DFT results

formula	symmetry	system	theory	remark	result
HfO2	Pca21	Mg on Hf's site next to Ta on Hf's site	HSE	the host may rearrange around Mg_Hf–Ta_Hf(+2); a lower state of Mg_Hf–Ta_Hf(+2) may be missing	spin magnetic moment in the +2 charge state 1 μB
wurtzite GaN	-	aluminum-hydrogen pair (Al_Ga–Hᵢ)	HSE	-	spin magnetic moment in the +1 charge state 0 μB; spin magnetic moment in the -1 charge state 0 μB
θ-Al2O3	C2/m	Al vacancy	HSE	the host may rearrange around v_Al(+1)	spin magnetic moment in the +1 charge state 2 μB
α-quartz O₂Si	P3₂21, no. 154	tin-sodium pair (Sn_Si–Naᵢ)	HSE	-	spin magnetic moment in the 0 charge state 1 μB
ordered Hf₀.₅Zr₀.₅O₂	Pc, no. 7	tungsten-yttrium pair (WHf–YZr), atomically ordered alloy	HSE	some electrons of W_Hf–Y_Zr(-5) may be the host's own	spin magnetic moment in the -5 charge state 0 μB
monoclinic O₂Zr	P2₁/c, no. 14	aluminum-nitrogen pair (AlZr–NO)	HSE	the host may rearrange around Al_Zr–N_O(0)	spin magnetic moment in the 0 charge state 0 μB
Si-I	-	indium-selenium pair (InSi–SeSi)	HSE	-	spin magnetic moment in the +1 charge state 0 μB; spin magnetic moment in the 0 charge state 1 μB
4H-CSi	-	sulfur-carbon pair (S_C–Cᵢ)	HSE	S_C–C_i(0) has rearranged away from the named sites	spin magnetic moment in the 0 charge state 0 μB
zinc-blende InP	F-43m	Ga on P's site	HSE	-	spin magnetic moment in the +4 charge state 0 μB; spin magnetic moment in the -1 charge state 1 μB; spin magnetic moment in the -2 charge state 0 μB
wurtzite AlN	P63mc	Si on Al's site next to a vacancy of N	HSE	-	spin magnetic moment in the +2 charge state 0 μB; spin magnetic moment in the +1 charge state 1 μB; spin magnetic moment in the 0 charge state 0 μB; spin magnetic moment in the -1 charge state 1 μB; spin magnetic moment in the -3 charge state 1 μB
beta-Ga₂O₃	C2/m, no. 12	fluorine-nitrogen pair (FO–NO)	HSE	-	spin magnetic moment in the +2 charge state 0 μB; spin magnetic moment in the +1 charge state 1 μB; spin magnetic moment in the 0 charge state 0 μB